compound	space group	system	method	remark	result	experiment
molybdenum monocarbide (MoC)	P6₃mc, no. 186	-	DFT-PBE	doubtful: it includes the strain energy of another functional's geometry	energy per atom referenced to the P3m1 structure -55.51 meV atom⁻¹	-
WTe2	-	sheet	DFT-PBEsol	-	unit-cell edge length a 3.438 angstrom; b lattice parameter 6.246 angstrom; average nearest-neighbor distance 2.733 angstrom; separation of the outermost nuclei along the surface normal 4.167 angstrom	-
InGa₃AlN₅	Cm, no. 8	uniaxially strained by +1% along [100]	DFT-PBE	-	maximum distance from N to its first-shell neighbors 2.181 angstrom; average Poisson strain -0.197 %	-
palladium silicide (Pd₂Si)	I4/mmm, no. 139	-	MACE-MPA-0 (machine-learned potential)	doubtful	polycrystalline P-wave velocity 4.812 km s⁻¹; transverse elastic wave velocity in the polycrystal 2.289 km s⁻¹; Debye characteristic temperature from elastic data 306.2 K	Pd2Si (P-62m): Debye temperature = 337 K (calorimetric, low-temperature specific heat)
Sn₂SiS₄	P2₁/c, no. 14	-	HSE06@PBE	-	computed band gap 2.5 eV	band gap = 2.0 eV (monoclinic)
InSc₂N₃	P3m1, no. 156	-	mBJ	-	conduction-band effective mass 0.39 m0	-
TiMoSSe3	P3m1	-3% biaxial strain in the (0001) plane	DFT (LDA)	-	electronic density of states near the Fermi level (within about 0.4 eV) 0.360 states/eV per atom	-
carbon (C)	Fd3̄m, no. 227	ε = -1.5% along [110], all other strain components zero	DFT (r2SCAN)	-	static εr 6	unstrained C (cubic, Fd-3m): static permittivity = 5.7
GeSi6C7	I-4m2	-1% biaxial strain in the (100) plane	GFN1-xTB (tight binding)	-	computed band gap 1.9 eV	-
Pt₃NiAl₄	R3, no. 146	-	DFT (LDA)	-	ΔHf -1.0 eV atom⁻¹	-
TaSbV₂O₁₀	Pm, no. 6	-	DFT (LDA)	-	cell volume per atom 13 Å³/atom	-
GeSnO₄	Cmmm, no. 65	-	DFT-PBEsol	-	cell volume per atom 11 Å³/atom	-